Relaxed structures from a DFT study of these cases:
- C on O's site with added H near the interface of amorphous Al2O3 on amorphous InGaZn4O7
- C on O's site near the interface of amorphous Al2O3 on amorphous InGaZn4O7

They can include metastable forms and reference structures, such as a clean host or a free molecule. Learned potentials proposed many of the starting structures, and made any amorphous part.

A periodic cell (Al52CGa11HIn11O154Zn44, net moment 1 μB), relaxed in r2SCAN:
274
Lattice="11 0 0 0 11 0 0 0 25.5228" pbc="T T T"
Al 3.617 1.356 0.047
Zn 3.556 4.394 0.05
Zn 0.548 1.332 0.215
O 5.51 3.895 0.175
O 8.553 7.75 0.179
Al 10.68 4.58 0.35
Zn 2.244 6.97 0.378
Zn 5.082 8.639 0.385
Ga 6.644 0.504 0.514
Zn 10.51 7.905 0.451
O 6.999 9.733 0.587
In 7.555 5.813 0.669
O 3.2 8.844 0.794
Zn 8.612 2.318 1.432
O 2.983 5.602 1.445
O 6.003 7.196 1.436
O 3.943 1.881 1.704
O 10.414 1.558 1.84
O 6.867 1.374 2.121
O 7.746 3.993 2.078
O 10.844 4.475 2.139
O 0.852 7.606 2.096
In 7.736 8.449 2.129
In 5.684 3.197 2.283
Zn 4.451 6.52 2.39
Zn 1.339 5.706 2.582
O 8.703 6.607 2.579
Zn 2.342 8.897 2.628
Zn 10.707 10.897 2.812
Ga 3.034 0.953 3.046
O 9.523 9.365 2.964
O 1.66 10.679 3.035
Zn 0.325 2.787 3.165
O 4.862 4.881 3.336
Zn 10.461 7.677 3.545
O 3.772 7.907 3.624
In 8.924 4.83 3.662
O 6.931 9.571 3.663
Zn 6.315 0.611 3.836
O 2.153 2.439 3.796
O 4.402 10.979 3.791
O 5.462 2.5 4.394
O 1.936 5.469 4.445
Zn 5.217 8.988 4.429
Ga 8.636 10.003 4.614
O 10.189 3.37 4.704
In 3.41 3.851 4.676
O 10.276 0.151 4.803
Zn 5.726 5.772 4.843
O 0.895 8.363 4.856
O 9.928 6.3 5.084
Zn 2.583 7.304 5.084
Zn 1.023 10.309 5.224
O 7.544 5.024 5.293
O 7.655 0.431 5.351
O 6.347 7.395 5.593
Zn 4.318 0.606 5.654
In 0.365 4.835 5.752
O 8.905 8.636 5.82
Zn 9.435 1.578 5.895
Ga 8.111 6.862 5.988
O 2.465 0.275 6.123
O 4.648 4.661 6.099
In 6.459 3.256 6.177
O 4.997 9.788 6.198
O 1.839 3.592 6.629
In 10.726 7.972 6.639
O 3.282 7.711 6.831
Zn 6.622 10.801 6.896
O 5.42 1.479 7.033
Zn 1.543 1.655 6.997
O 8.216 2.483 7.116
Zn 5.384 8.168 7.225
Zn 2.931 9.634 7.328
O 0.577 6.18 7.437
O 0.857 9.49 7.428
O 10.728 1.476 7.554
O 8.699 6.919 7.822
Zn 4.704 5.128 7.972
O 6.272 4.056 8.219
Zn 2.325 6.807 8.209
O 6.679 9.587 8.392
Zn 9.744 2.857 8.512
Ga 2.003 3.841 8.489
Zn 4.277 1.214 8.572
O 5.596 6.786 8.561
Zn 0.064 10.819 8.569
O 2.59 2.121 8.837
Zn 7.03 2.357 8.773
Zn 10.242 5.715 8.933
O 3.854 10.334 8.914
Zn 7.296 5.608 8.961
O 3.128 5.131 9.103
O 8.837 4.428 9.337
In 8.153 8.508 9.338
O 0.437 3.977 9.404
O 9.562 10.054 9.609
O 5.743 1.374 9.927
O 2.656 7.677 9.892
O 8.601 1.979 10.017
Zn 5.702 10.283 10.078
O 10.659 7.072 10.243
Zn 4.842 7.376 10.183
O 1.156 10.986 10.196
O 7.59 6.895 10.572
In 2.835 9.704 10.681
Ga 8.654 0.317 10.767
In 2.142 1.724 10.918
Ga 1.285 7.221 11.05
Ga 8.499 3.602 11.101
Zn 3.501 5.016 11.25
O 7.354 10.105 11.165
O 6.674 3.918 11.276
O 4.758 8.959 11.274
Zn 10.81 9.892 11.315
Ga 5.488 2.464 11.406
O 3.766 3.141 11.44
Zn 0.448 4.41 11.354
Zn 9.227 6.934 11.683
O 9.647 4.912 11.832
O 4.876 6.227 11.809
O 3.385 0.353 11.866
O 1.276 8.8 11.983
O 9.864 0.361 12.136
O 1.776 5.732 12.062
O 0.787 2.683 12.153
Zn 6.69 5.718 12.164
O 9.487 8.643 12.591
O 8.549 2.519 12.769
O 5.792 1.379 12.944
Zn 4.753 7.871 12.96
Zn 7.788 9.539 12.986
Ga 10.275 1.935 13.085
Al 4.197 0.576 13.386
O 8.034 6.273 13.569
Zn 0.09 8.604 13.646
Zn 9.662 5.252 13.78
O 3.031 7.539 13.871
Ga 7.183 2.313 14.027
Zn 4.395 3.491 14.033
Al 2.008 6.086 14.037
Zn 1.685 2.654 14.143
O 6.361 8.333 14.068
C 6.257 4.005 14.202
O 2.703 4.446 14.246
O 0.218 6.686 14.183
O 3.419 1.81 14.283
H 7.01 4.791 14.287
O 4.246 10.013 14.324
O 0.328 1.221 14.364
O 10.512 3.699 14.38
O 7.275 10.61 14.578
O 1.273 9.619 14.822
Al 2.897 8.929 14.937
Al 7.57 7.313 14.955
Al 5.813 9.784 15.224
Al 0.402 10.992 15.541
O 7.894 1.857 15.75
O 9.045 7.826 15.839
O 9.754 10.413 15.942
Al 8.165 0.159 15.974
O 4.292 5.764 16.023
O 1.773 6.022 15.973
Al 0.145 6.74 16.015
Al 10.771 3.786 16.088
Al 2.93 4.478 16.162
Al 5.817 4.835 16.166
O 6.794 6.398 16.225
O 1.502 3.259 16.254
O 4.604 3.345 16.258
O 5.362 0.192 16.524
O 10.087 5.428 16.556
O 3.187 8.435 16.596
O 6.339 8.905 16.68
O 0.925 0.545 17.045
O 7.383 4.17 16.981
Al 9.734 8.968 16.971
Al 4.853 1.809 17.085
O 0.332 8.2 17.058
O 9.871 2.902 17.248
Al 3.499 6.529 17.437
Al 1.627 2.009 17.53
Al 7.983 2.536 17.483
Al 8.56 5.365 17.543
O 7.753 10.966 17.716
Al 6.422 7.471 17.792
Al 1.914 8.677 17.821
O 3.299 1.538 17.923
O 3.024 4.773 17.946
Al 6.077 10.25 17.956
O 6.194 2.314 18.198
O 5.036 6.54 18.436
O 7.788 6.607 18.558
O 2.421 7.239 18.646
O 9.499 9.43 18.675
O 2.2 10.054 18.841
O 1.105 2.937 18.937
O 8.796 1.893 19.065
Al 10.202 3.076 19.099
O 9.177 4.583 19.1
O 5.979 8.822 19.07
Al 8.941 0.136 19.233
Al 3.325 0.354 19.244
O 5.084 0.127 19.314
Al 2.504 4.195 19.5
Al 5.758 3.089 19.704
O 3.955 3.111 20.095
O 6.46 4.688 20.052
O 1.124 5.309 20.078
Al 5.193 5.924 20.088
Al 10.004 8.508 20.076
Al 8.183 5.629 20.153
O 0.728 8.417 20.174
O 10.676 0.258 20.271
Al 2.013 6.976 20.346
Al 1.181 10.153 20.431
O 9.332 6.998 20.474
O 3.567 5.582 20.641
Al 5.042 8.645 20.57
O 7.759 10.809 20.558
Al 6.104 0.338 20.84
O 2.455 0.427 20.795
O 10.52 3.035 20.943
O 3.314 8.344 20.99
O 5.916 2.061 21.137
O 5.857 7.156 21.191
Al 0.555 4.37 21.427
Al 10.74 1.436 21.673
O 9.518 9.192 21.656
O 5.308 9.987 21.662
Al 4.275 2.629 21.838
O 2.176 3.772 22.041
O 8.365 5.549 22.03
O 1.832 6.648 22.152
Al 9.025 7.298 22.2
Al 8.402 10.489 22.236
O 0.952 10.075 22.374
O 9.233 1.133 22.533
Al 3.279 5.336 22.512
Al 2.354 0.325 22.588
O 3.97 1.151 22.772
O 4.714 4.083 22.811
Al 2.976 8.074 22.761
O 1.067 1.622 22.936
O 6.84 0.321 23.017
O 10.778 4.815 22.974
O 7.629 7.94 23.014
Al 5.972 7.218 23.089
O 4.21 6.827 23.168
Al 8.946 4.582 23.348
O 10.433 7.496 23.286
O 7.545 3.378 23.404
Al 10.614 9.314 23.385
Al 5.074 10.572 23.39
O 3.26 9.852 23.498
Al 7.9 1.661 23.564
Al 0.816 6.36 23.668
Al 1.641 3.264 23.774
O 8.963 9.949 23.907
Al 6.031 4.217 24.006
O 2.274 5.091 24.095
O 5.751 8.868 24.102
O 6.534 5.878 24.214
O 1.939 7.87 24.238
Al 7.697 8.891 24.563
O 3.024 2.74 24.753
Al 2.118 9.575 25.021
O 5.046 0.418 25.093
O 0.395 3.159 25.113
O 9.067 4.729 25.134
O 0.294 9.541 25.1
O 8.021 1.482 25.291
O 0.339 6.148 25.436
O 2.172 0.327 25.515

A periodic cell (Al52CGa11HIn11O154Zn44, net moment 1 μB), relaxed in r2SCAN:
274
Lattice="11 0 0 0 11 0 0 0 25.5228" pbc="T T T"
Al 3.622 1.363 0.054
Zn 3.568 4.405 0.051
Zn 0.551 1.333 0.218
O 5.523 3.905 0.173
O 8.558 7.754 0.172
Al 10.684 4.581 0.358
Zn 2.236 6.989 0.404
Zn 10.512 7.909 0.448
Zn 5.086 8.642 0.391
Ga 6.645 0.506 0.518
O 7.002 9.736 0.587
In 7.559 5.813 0.67
O 3.207 8.855 0.801
Zn 8.618 2.308 1.435
O 2.989 5.605 1.444
O 6.008 7.198 1.431
O 3.952 1.883 1.709
O 10.419 1.556 1.839
O 6.873 1.371 2.124
O 7.756 3.986 2.071
O 10.85 4.472 2.147
O 0.873 7.604 2.085
In 7.745 8.448 2.124
In 5.696 3.199 2.282
Zn 4.461 6.518 2.389
Zn 1.351 5.699 2.588
O 8.697 6.598 2.563
Zn 2.359 8.902 2.647
Zn 10.728 10.891 2.807
O 9.539 9.361 2.946
O 1.673 10.683 3.023
Ga 3.046 0.952 3.053
Zn 0.333 2.774 3.169
O 4.868 4.879 3.331
Zn 10.479 7.678 3.528
In 8.941 4.819 3.646
O 3.792 7.904 3.624
O 6.947 9.576 3.653
Zn 6.314 0.614 3.843
O 2.159 2.434 3.804
O 4.408 10.975 3.799
O 5.475 2.506 4.385
O 1.949 5.459 4.446
Zn 5.255 8.956 4.443
Ga 8.648 10.011 4.598
O 10.196 3.359 4.705
In 3.424 3.842 4.676
O 10.282 0.157 4.789
Zn 5.731 5.76 4.842
O 0.921 8.358 4.832
O 9.957 6.291 5.04
Zn 2.603 7.292 5.077
O 7.668 0.434 5.344
O 7.559 5.021 5.276
Zn 1.002 10.301 5.261
O 6.353 7.392 5.572
Zn 4.317 0.554 5.668
In 0.377 4.818 5.75
O 8.926 8.628 5.784
Zn 9.439 1.585 5.889
Ga 8.124 6.859 5.926
O 2.466 0.258 6.145
O 4.652 4.661 6.1
In 6.456 3.244 6.174
O 5.038 9.766 6.202
O 1.854 3.591 6.638
In 10.75 7.928 6.6
O 3.28 7.716 6.824
Zn 6.645 10.794 6.895
O 5.417 1.46 7.022
Zn 1.55 1.661 6.99
O 8.211 2.474 7.119
Zn 5.385 8.159 7.25
O 0.588 6.154 7.434
O 0.802 9.515 7.372
Zn 2.889 9.61 7.355
O 10.729 1.503 7.547
O 8.76 6.891 7.738
Zn 4.695 5.112 7.985
O 6.259 4.026 8.209
Zn 2.367 6.792 8.214
O 6.761 9.579 8.387
Zn 4.249 1.179 8.547
Zn 9.718 2.867 8.516
Ga 1.99 3.838 8.503
O 5.607 6.752 8.534
Zn 0.069 10.846 8.557
O 2.579 2.116 8.842
Zn 7.007 2.326 8.766
Zn 7.308 5.603 8.873
Zn 10.243 5.712 8.938
O 3.876 10.292 8.904
O 3.124 5.124 9.119
In 8.345 8.504 9.184
O 8.805 4.447 9.34
O 0.414 3.992 9.407
O 9.569 10.121 9.631
O 2.365 7.724 9.842
O 5.703 1.351 9.896
O 8.584 2.004 10.025
Zn 5.726 10.232 10.043
O 1.192 10.96 10.16
O 10.431 7.122 10.257
O 7.527 7.046 10.421
Zn 5.521 7.296 10.38
In 2.86 9.603 10.659
Ga 8.627 0.349 10.798
In 2.133 1.694 10.922
Ga 1.083 7.245 11.037
Ga 8.428 3.616 11.104
Zn 3.47 5.078 11.201
O 4.787 8.868 11.247
O 7.279 10.244 11.242
O 6.602 3.865 11.299
Zn 10.847 9.963 11.308
Ga 5.415 2.42 11.367
O 3.717 3.155 11.447
Zn 0.397 4.392 11.364
Zn 8.969 6.92 11.74
O 9.586 4.901 11.836
O 3.337 0.278 11.867
O 4.918 6.158 11.905
O 1.702 5.755 12.029
O 1.197 8.797 12.018
O 9.866 0.367 12.147
O 0.762 2.666 12.155
Zn 6.379 5.243 12.745
O 9.362 8.605 12.669
O 8.49 2.479 12.793
O 5.692 1.359 12.93
Zn 4.734 7.854 12.971
Zn 7.724 9.578 12.994
Ga 10.239 1.945 13.106
Al 4.127 0.529 13.386
O 7.948 6.197 13.604
Zn 0.003 8.613 13.645
Zn 9.634 5.251 13.773
O 3.003 7.527 13.86
Ga 7.123 2.129 14.023
Al 1.962 6.079 13.981
Zn 1.658 2.661 14.12
Zn 4.398 3.397 14.114
O 6.361 8.37 14.097
O 2.72 4.447 14.219
O 0.168 6.677 14.157
O 3.364 1.761 14.308
C 6.315 3.918 14.289
O 4.216 9.991 14.35
O 0.296 1.224 14.382
O 10.489 3.696 14.378
O 7.218 10.725 14.581
O 1.232 9.597 14.839
H 7.145 4.271 14.914
Al 2.858 8.903 14.94
Al 7.564 7.31 14.954
Al 5.795 9.803 15.243
Al 0.376 10.986 15.548
O 7.889 1.876 15.8
O 9.064 7.796 15.84
O 1.723 6.015 15.924
Al 8.143 0.175 16.015
O 4.27 5.771 16.013
Al 0.098 6.753 15.986
O 9.719 10.402 15.953
Al 10.757 3.787 16.086
Al 2.872 4.531 16.132
O 1.492 3.265 16.241
O 4.638 3.351 16.243
Al 5.806 4.88 16.242
O 6.758 6.434 16.233
O 5.345 0.195 16.549
O 10.083 5.424 16.566
O 3.174 8.411 16.6
O 6.391 8.942 16.692
O 0.902 0.551 17.05
Al 9.724 8.957 16.983
Al 4.857 1.816 17.104
O 7.379 4.209 17.062
O 0.321 8.188 17.073
O 9.866 2.923 17.27
Al 3.518 6.546 17.445
Al 1.621 2.013 17.517
Al 7.978 2.554 17.516
Al 8.601 5.365 17.597
Al 6.439 7.486 17.796
Al 1.903 8.668 17.833
O 7.74 10.99 17.755
O 3.295 1.55 17.921
O 3.014 4.784 17.922
Al 6.074 10.265 17.982
O 6.185 2.329 18.217
O 5.065 6.51 18.422
O 7.809 6.626 18.568
O 2.44 7.24 18.659
O 9.487 9.434 18.682
O 2.205 10.058 18.837
O 1.111 2.944 18.928
O 8.797 1.909 19.091
Al 10.213 3.081 19.115
O 9.204 4.599 19.145
O 5.941 8.818 19.065
Al 3.323 0.363 19.246
O 5.082 0.141 19.332
Al 8.938 0.147 19.251
Al 2.504 4.2 19.48
Al 5.761 3.103 19.726
O 3.954 3.13 20.088
O 6.473 4.7 20.073
O 1.138 5.306 20.085
Al 5.204 5.933 20.095
Al 10.006 8.517 20.083
Al 8.19 5.641 20.181
O 0.731 8.421 20.163
O 10.675 0.26 20.272
Al 2.023 6.977 20.357
Al 1.185 10.157 20.431
O 9.337 7.01 20.49
O 3.575 5.598 20.643
Al 5.031 8.657 20.582
O 7.752 10.811 20.569
O 2.451 0.436 20.795
Al 6.101 0.355 20.871
O 10.545 3.03 20.952
O 3.305 8.355 21
O 5.903 2.078 21.155
O 5.859 7.172 21.192
Al 0.577 4.365 21.436
Al 10.746 1.431 21.683
O 9.527 9.203 21.664
O 5.301 9.994 21.672
Al 4.245 2.649 21.844
O 2.202 3.761 22.049
O 8.374 5.561 22.049
O 1.835 6.65 22.158
Al 9.033 7.309 22.214
Al 8.402 10.491 22.243
O 0.954 10.082 22.372
O 9.233 1.136 22.534
Al 3.289 5.346 22.519
Al 2.354 0.329 22.592
O 3.964 1.16 22.773
O 4.72 4.097 22.812
Al 2.975 8.082 22.773
O 1.07 1.625 22.947
O 6.837 0.331 23.01
O 10.792 4.814 22.976
O 7.63 7.959 23.011
Al 5.976 7.231 23.095
O 4.214 6.838 23.17
O 10.442 7.503 23.295
O 7.553 3.385 23.402
Al 8.96 4.583 23.355
Al 10.619 9.323 23.391
Al 5.071 10.577 23.4
O 3.259 9.858 23.504
Al 7.9 1.668 23.564
Al 0.825 6.362 23.679
Al 1.65 3.269 23.786
O 8.965 9.958 23.913
Al 6.04 4.226 24.003
O 2.28 5.095 24.095
O 5.751 8.875 24.106
O 6.54 5.889 24.211
O 1.943 7.873 24.249
Al 7.699 8.899 24.568
O 3.037 2.749 24.759
Al 2.123 9.582 25.031
O 5.049 0.425 25.094
O 0.404 3.163 25.121
O 9.075 4.731 25.137
O 0.299 9.55 25.103
O 8.02 1.483 25.288
O 0.34 6.148 25.44
O 2.178 0.335 25.513

A periodic cell (Al52CGa11HIn11O154Zn44, charge +1), relaxed in r2SCAN:
274
Lattice="11 0 0 0 11 0 0 0 25.5228" pbc="T T T"
O 2.223 0.349 0.035
Zn 3.622 4.428 0.043
Al 3.663 1.381 0.064
Zn 0.591 1.346 0.222
O 5.576 3.933 0.169
O 8.596 7.77 0.18
Al 10.729 4.595 0.357
Zn 2.287 7 0.391
Zn 10.555 7.921 0.403
Zn 5.126 8.661 0.387
Ga 6.688 0.527 0.519
O 7.045 9.756 0.599
In 7.594 5.83 0.654
O 3.247 8.865 0.805
Zn 8.653 2.337 1.43
O 3.024 5.617 1.444
O 6.048 7.213 1.434
O 3.988 1.907 1.72
O 10.446 1.572 1.844
O 6.909 1.391 2.132
O 7.781 4.012 2.067
O 10.876 4.491 2.148
O 0.899 7.622 2.064
In 7.77 8.467 2.135
In 5.727 3.213 2.278
Zn 4.496 6.534 2.379
Zn 1.378 5.718 2.572
O 8.746 6.626 2.582
Zn 2.374 8.912 2.64
Zn 10.721 10.916 2.822
Ga 3.063 0.964 3.041
O 9.548 9.379 2.991
O 1.682 10.695 3.051
Zn 0.346 2.8 3.171
O 4.897 4.889 3.328
Zn 10.489 7.672 3.478
O 3.809 7.906 3.624
In 8.945 4.837 3.652
O 6.963 9.574 3.686
Zn 6.343 0.609 3.831
O 2.17 2.441 3.802
O 4.427 10.979 3.786
O 5.469 2.503 4.404
O 1.948 5.467 4.445
Zn 5.248 8.98 4.445
In 3.437 3.86 4.64
Ga 8.665 10.008 4.644
O 10.197 3.381 4.71
O 10.289 0.173 4.821
Zn 5.736 5.781 4.844
O 0.951 8.379 4.787
O 9.95 6.328 5.066
Zn 2.624 7.288 5.069
Zn 1.056 10.338 5.196
O 7.556 5.026 5.283
O 7.667 0.437 5.372
Zn 4.337 0.617 5.636
O 6.355 7.405 5.595
In 0.369 4.847 5.752
Zn 9.421 1.605 5.908
O 8.919 8.65 5.882
Ga 8.124 6.86 5.953
O 2.482 0.322 6.133
O 4.638 4.675 6.091
In 6.439 3.262 6.186
O 4.964 9.77 6.215
In 10.799 7.968 6.536
O 1.822 3.613 6.655
O 3.259 7.692 6.838
Zn 6.611 10.776 6.886
Zn 1.504 1.686 6.958
O 5.416 1.46 7.051
O 8.191 2.501 7.151
Zn 5.38 8.138 7.253
O 0.852 9.531 7.347
Zn 2.947 9.633 7.274
O 0.529 6.193 7.457
O 10.703 1.535 7.573
O 8.639 6.809 7.786
Zn 4.624 5.117 7.969
O 6.179 4.01 8.24
Zn 2.306 6.839 8.238
O 6.731 9.533 8.354
Zn 4.197 1.193 8.535
Ga 1.917 3.852 8.508
Zn 0.035 10.834 8.482
Zn 9.65 2.872 8.569
O 5.518 6.739 8.571
Zn 6.95 2.314 8.768
O 2.553 2.157 8.894
Zn 7.228 5.589 8.873
Zn 10.116 5.721 8.903
O 3.854 10.295 8.9
O 3.05 5.145 9.13
In 8.313 8.478 9.193
O 0.319 4.032 9.372
O 8.7 4.425 9.442
O 9.543 10.136 9.59
O 5.662 1.303 9.902
O 2.199 7.755 9.884
Zn 5.664 10.163 9.983
O 8.498 1.986 10.097
O 1.181 10.97 10.102
O 10.245 7.15 10.263
O 7.445 7.038 10.443
Zn 5.477 7.238 10.433
In 2.828 9.591 10.621
Ga 8.524 0.287 10.744
In 2.077 1.691 10.943
Ga 0.9 7.267 11.047
Zn 3.355 5.117 11.137
O 7.267 10.055 11.142
Ga 8.302 3.615 11.192
O 4.717 8.832 11.245
Zn 0.287 4.346 11.325
Zn 10.881 10.156 11.257
Ga 5.378 2.311 11.4
O 3.663 3.143 11.531
O 6.485 3.807 11.47
Zn 8.856 6.849 11.723
O 3.206 0.219 11.896
O 9.499 4.916 11.88
O 1.569 5.754 11.975
O 4.807 6.118 11.952
O 0.564 2.582 12.07
O 0.853 8.773 12.083
O 9.622 0.195 12.233
O 5.619 1.203 12.908
O 8.379 2.489 12.893
Zn 5.859 4.937 13.01
Zn 4.703 7.846 12.998
Zn 7.545 9.594 12.969
Ga 10.094 1.838 13.112
O 8.839 8.102 13.292
Al 4.03 0.47 13.409
Zn 4.053 3.345 13.622
Zn 10.736 8.568 13.693
Zn 9.795 5.188 13.765
O 2.928 7.544 13.785
Al 1.875 6.121 13.911
O 7.873 5.732 13.952
Ga 7.004 2.09 14.136
O 6.296 8.325 14.123
Zn 1.477 2.606 14.172
O 2.56 4.477 14.169
O 0.107 6.637 14.15
O 0.221 1.073 14.286
O 3.204 1.723 14.264
O 10.512 3.575 14.405
O 4.164 9.963 14.389
H 7.549 4.994 14.512
C 5.833 3.611 14.601
O 7.188 10.725 14.586
Al 7.754 7.382 14.841
Al 2.794 8.861 14.94
O 1.134 9.488 14.851
Al 5.774 9.768 15.265
Al 0.35 10.926 15.54
O 7.908 1.841 15.842
O 5.049 3.276 15.925
O 1.72 6.12 15.884
O 9.233 7.713 15.933
Al 2.769 4.653 16.036
O 4.312 5.706 15.963
Al 0.06 6.808 16.014
O 9.697 10.364 15.997
Al 8.11 0.132 16.058
Al 10.756 3.761 16.115
O 1.504 3.293 16.216
Al 5.962 4.975 16.176
O 6.84 6.551 16.179
O 5.382 0.18 16.547
O 10.164 5.388 16.588
O 3.227 8.386 16.582
O 6.54 9.008 16.701
O 0.977 0.574 16.964
Al 4.977 1.829 17.03
O 7.486 4.263 17.011
Al 9.788 8.953 17.067
O 0.387 8.198 17.163
O 9.905 2.875 17.296
Al 3.622 6.54 17.421
Al 1.688 2.025 17.469
Al 8.022 2.58 17.521
Al 8.685 5.397 17.614
O 7.76 0.04 17.816
O 3.392 1.623 17.837
O 3.072 4.751 17.829
Al 6.525 7.513 17.765
Al 1.986 8.659 17.869
Al 6.117 10.287 18.011
O 6.214 2.414 18.186
O 5.172 6.468 18.36
O 7.883 6.66 18.568
O 2.568 7.227 18.663
O 9.507 9.462 18.728
O 2.297 10.106 18.8
O 1.174 2.935 18.892
O 5.919 8.818 19.035
O 8.806 1.952 19.14
Al 10.259 3.078 19.131
Al 3.396 0.438 19.212
O 9.279 4.62 19.15
O 5.148 0.194 19.334
Al 8.963 0.183 19.282
Al 2.553 4.19 19.409
Al 5.808 3.135 19.728
O 3.993 3.152 20.057
O 6.545 4.724 20.072
O 1.227 5.299 20.061
Al 5.284 5.965 20.073
O 0.816 8.452 20.112
Al 10.084 8.543 20.103
Al 8.262 5.661 20.189
O 10.73 0.288 20.259
Al 2.119 6.973 20.353
Al 1.259 10.193 20.399
O 9.411 7.033 20.501
O 3.657 5.632 20.63
Al 5.065 8.686 20.587
O 7.787 10.817 20.594
O 2.51 0.485 20.765
Al 6.146 0.394 20.901
O 10.63 3.039 20.947
O 3.345 8.383 21.003
O 5.933 2.117 21.157
O 5.917 7.208 21.178
Al 0.668 4.372 21.428
Al 10.803 1.44 21.688
O 9.601 9.23 21.68
O 5.335 10.022 21.674
Al 4.253 2.688 21.836
O 2.291 3.759 22.053
O 8.436 5.582 22.054
O 1.888 6.654 22.146
Al 9.088 7.325 22.223
O 1.018 10.105 22.342
Al 8.447 10.502 22.257
O 9.285 1.151 22.535
Al 3.361 5.371 22.513
Al 2.41 0.352 22.57
O 4.01 1.186 22.765
O 4.776 4.125 22.804
Al 3.02 8.108 22.771
O 6.877 0.359 23.009
O 1.125 1.639 22.951
O 10.864 4.817 22.964
O 7.683 7.989 23.006
Al 6.028 7.259 23.086
O 4.267 6.871 23.161
Al 9.026 4.592 23.349
O 10.498 7.52 23.302
O 7.612 3.406 23.397
Al 10.674 9.349 23.373
Al 5.111 10.605 23.404
O 3.303 9.887 23.511
Al 7.95 1.689 23.564
Al 0.882 6.372 23.671
Al 1.703 3.284 23.791
O 9.012 9.978 23.922
Al 6.096 4.247 23.992
O 2.34 5.115 24.089
O 5.803 8.901 24.109
O 6.586 5.915 24.203
O 1.99 7.892 24.241
Al 7.744 8.92 24.574
O 3.087 2.766 24.764
Al 2.171 9.605 25.034
O 5.089 0.445 25.101
O 0.452 3.176 25.125
O 9.124 4.75 25.132
O 0.349 9.577 25.085
O 8.057 1.506 25.291
O 0.393 6.156 25.431
